First-principles data

Compound  Symmetry  Theory  Density [g/cm³]  Energy above competing phases [meV/atom]  Cohesive energy [eV/atom]  experiment
PbMoO$_4$  Cmcm  DFT-r2SCAN  5.98  58  5.22  PbMoO4 (phase not stated): density 6950 kg/m³ (single crystal, tetragonal 4/m)